Simulation summary

PBEsol predicts that the (1 0 0) surface of CaBe2Ge2-type TbIr2Si2 (6.1 Å thick film) has a γ_surf of 1.94 J/m2.